Q: What does r2SCAN with half a core hole give for an O atom (neighbours Zn at 1.89 Å (which has 4 O), Zn at 2.00 Å (4 O), Zn at 2.02 Å (4 O), In at 2.23 Å (6 O)) in amorphous InGaZnO4 cooled from the melt at 270 K/ps (defect-free, quenched sample 1, 1 eV broadening, energy scale calibrated to ZnO's measured peak) (remark: such values missed their lab check; a learned potential made the glass)?
A: The onset of the O K-edge absorption (where the cross-section reaches 0.25 Mb) is 532.12 eV, the centroid of the O K-edge absorption (over 528 to 548 eV) is 538.67 eV, the peak energy of the O K-edge absorption (1st of 3 peaks) is 535.2 eV, the peak energy of the O K-edge absorption (2nd of 3 peaks) is 538.7 eV and the peak energy of the O K-edge absorption (3rd of 3 peaks) is 546.0 eV.

Task: estimate the r2SCAN with a full core hole result for an O atom (neighbours Zn at 1.92 Å (which has 4 O), Zn at 1.93 Å (4 O), Zn at 1.96 Å (4 O), Zn at 2.02 Å (5 O)) in amorphous oxide of In and Zn in the atomic ratio 1:3 (defect-free, quenched sample 1, 1 eV broadening, energy scale calibrated to ZnO's measured peak) (remark: such values missed their lab check; a learned potential made the glass).
Answer: onset of the O K-edge absorption (where the cross-section reaches 0.25 Mb) 532.32 eV, centroid of the O K-edge absorption (over 528 to 548 eV) 538.92 eV, peak energy of the O K-edge absorption (1st of 3 peaks) 534.3 eV, peak energy of the O K-edge absorption (2nd of 3 peaks) 536.4 eV and peak energy of the O K-edge absorption (3rd of 3 peaks) 538.4 eV

Q: What does r2SCAN with a full core hole give for an O atom (neighbours Zn at 1.92 Å (which has 4 O), Zn at 1.94 Å (4 O), Zn at 1.96 Å (4 O), In at 2.17 Å (6 O); 2.98 Å from the defect) at an O vacancy (charge 0; the missing O was bonded to 2 In and 2 Zn; nearest metals In at 1.7 Å, Zn at 2.1 Å, In at 2.2 Å, Zn at 2.6 Å and Ga at 3.2 Å) in amorphous In-Ga-Zn oxide (In:Ga:Zn = 3:1:1) (1 eV broadening, energy scale calibrated to ZnO's measured peak) (remark: such values missed their lab check; a learned potential made the glass)?
A: The onset of the O K-edge absorption (where the cross-section reaches 0.25 Mb) is 532.30 eV, the centroid of the O K-edge absorption (over 528 to 548 eV) is 538.67 eV, the peak energy of the O K-edge absorption (1st of 2 peaks) is 535.4 eV and the peak energy of the O K-edge absorption (2nd of 2 peaks) is 544.2 eV.